DFT results

PBEsol+DMFT at 600 K with a fixed double counting gives Zr2Nb4Fe7 [R-3m] (double counting: fixed, bands: pbesol, kelvin: 600) a share of the density of states projected onto magnetic ions at the poorer gap edge in dynamical mean-field theory (0 if there is no gap or a wide band sets it) of 0.00 %.

r2SCAN predicts that Li2Zn3P2H2 [P212121] has an atomic volume of 14.1 Å³ per atom.

r2SCAN+rVV10 predicts that Ag3PtSbTe4 [#14] (no spin) has an atomic volume of 25.0 Å³ per atom.

r2SCAN+rVV10 predicts that LaCr3As3 [#194] has a ρ of 5.83 g cm⁻³, an E_compound − E_competing phases of 184 meV atom⁻¹, a cohesive energy E_c of 4.10 eV/atom and an electronic DOS g(E_F) of 0.41 per eV per atom.

r2SCAN gives LaSc2Ge3 [#194] an atomic volume of 23.5 Å³ per atom.

r2SCAN+U gives YMnInO5 [Pnma] a ρ of 5.92 g cm⁻³ and an E_compound − E_competing phases of 75 meV atom⁻¹.

r2SCAN+U gives Ni5GeO4(BO3)2 [#14] a heat of formation of -1.76 eV/atom.

r2SCAN predicts that Mn2Ir(1 1 6) [#141] has a surface formation energy of 2.03 J/m².

r2SCAN gives LiMnCrS3 [#161] a site magnetic moment (max.) of 4.17 μ_B, a spontaneous magnetization of 0.37 T and an energy change from FM to the most stable non-FM ordering of -54 meV per magnetic atom.

r2SCAN predicts that Ca2Pd2Te [#166] has a heat of formation of -1.03 eV/atom.

r2SCAN+rVV10 gives LaSbSe [C2/m] a heat of formation of -1.77 eV/atom.

PBEsol+DMFT at 600 K with a fixed double counting predicts that InNb6Te3Se5 [#174] has a share of the density of states projected onto magnetic ions at the poorer gap edge in dynamical mean-field theory (0 if there is no gap or a wide band sets it) of 0.00 %.

r2SCAN predicts that Na2TiO3 [#29] has an atomic volume of 15.5 Å³ per atom.

r2SCAN+U predicts that CoO [#12] (remark: not an altermagnet) has a maximum spin polarization of the current over all directions of 0.00 %, a maximal altermagnetic spin-splitting energy of 0.00 eV and a mean altermagnetic spin-splitting energy ⟨ΔE⟩ of 0.000 eV.

r2SCAN+rVV10 gives Bi3GaSe6 [#12] an atomic volume of 28.3 Å³ per atom.

a learned potential, in random cells that it relaxed and DFT didn't predicts that V6NiGe [#200] (pair: Ge Ni) has a chemical ordering energy from an ML potential on its own optimized structures, without DFT reoptimization of -9 meV atom⁻¹.

r2SCAN gives ErMo3 [#129] a ρ of 10.09 g cm⁻³, an E_compound − E_competing phases of 77 meV atom⁻¹ and an electronic DOS g(E_F) of 0.85 per eV per atom.

r2SCAN predicts that Ni2Pd5Te [#12] (remark: the magnetic order is undecided) has a site magnetic moment (max.) of 0.91 μ_B, a spontaneous magnetization of 0.00 T, an abs(P(E_F)) of 0.00 % and an energy change from FM to the most stable non-FM ordering of 0.0 meV per magnetic atom.

r2SCAN predicts that Tc4Os3Al [#12] has a net magnetization of 0.00 μB per atom.

r2SCAN+rVV10 predicts that MgNiFeSnSe4 [#11] has a ρ of 5.38 g cm⁻³, an E_compound − E_competing phases of 64 meV atom⁻¹, a cohesive energy E_c of 3.85 eV/atom and an electronic DOS g(E_F) of 0.29 per eV per atom.

r2SCAN gives ZrMnAu2 [#129] a site magnetic moment (max.) of 4.14 μ_B, a spontaneous magnetization of 0.00 T, an abs(P(E_F)) of 0.00 % and an energy change from FM to the most stable non-FM ordering of -95 meV per magnetic atom.

PBEsol+DMFT at 600 K with a fixed double counting predicts that MnRuSi2 [P21] (double counting: fixed, bands: pbesol, kelvin: 600) has a share of the density of states projected onto magnetic ions at the poorer gap edge in dynamical mean-field theory (0 if there is no gap or a wide band sets it) of 0.00 %.

r2SCAN gives BiAlO3 [#19] a ρ of 6.39 g cm⁻³, an E_compound − E_competing phases of 53 meV atom⁻¹ and a cohesive energy E_c of 5.13 eV/atom. Measurements on BiAlO3 (perovskite, R3c) find a density of 8.201 g/cm³ (from unit-cell volume).

r2SCAN gives Na2GeS3 [#36] a shear modulus G of 11 GPa and an elastic modulus of 30 GPa.

r2SCAN gives Fe2N [#2] a ρ of 6.81 g cm⁻³, a cohesive energy E_c of 4.73 eV/atom and an electronic DOS g(E_F) of 0.472 per eV per atom. Measurements on Fe2N (phase not stated) find a density of 7.08 g/cm³ (X-ray density).

r2SCAN+rVV10 gives Y3S5 [#14] an atomic volume of 21.4 Å³ per atom.

r2SCAN predicts that RbTiF4 [#129] has a ρ of 3.67 g cm⁻³, an E_compound − E_competing phases of -38 meV atom⁻¹ and a cohesive energy E_c of 4.99 eV/atom.

r2SCAN+DMFT at 600 K, paramagnetic gives CuSnO3 [#73] (double counting: following, bands: r2scan, kelvin: 600) a largest dynamically screened local magnetic moment along a single axis in the paramagnetic phase (DMFT) of 0.88 μ_B and a largest DMFT instantaneous on-site magnetic moment (z component) of 0.95 μ_B.

r2SCAN predicts that NiRh7S12 [P1] has a ρ of 6.18 g cm⁻³, an E_compound − E_competing phases of 22 meV atom⁻¹, a cohesive energy E_c of 4.49 eV/atom and an electronic DOS g(E_F) of 0.15 per eV per atom.

r2SCAN gives Hf5NbC6(1 0 -1) [#12] a work function of 3.76 eV.

r2SCAN gives TiSi3 [#63] an atomic volume of 14.6 Å³ per atom.

G₀W₀@r2SCAN predicts that Mg2AlNbO6 [#146] has a calculated difference between the direct and fundamental G0W0 band gaps without excitonic effects of 0.01 eV.